{"formula": "the Σ49 (853)[-111] symmetric tilt grain boundary in bcc Ta", "xc": "DFT-PBEsol", "remark": "the same calculation in r2SCAN missed its lab check", "grain-boundary energy, γGB [J/m²]": 1.142}